Calculated properties

hybrid DFT (HSE06) predicts that the (001) surface of C8H6Br2Cl2CuN4 in P2_1/c (outermost layer H (out of NH), subsurface C, N (out of NH), H, C, C, Cl, NBr, C, CuH2, C, NBr, Cl, C, C, H, NH, C, C, NH and H, from the bulk band edges) has an IP of 6.09 eV.

hybrid DFT (HSE06) predicts that the (102) surface of copper magnesium tin sulfide in I-42m (outermost layer Cu2MgSnS4, subsurface Cu2MgSnS4, from the bulk band edges) has an IP of 6.07 eV.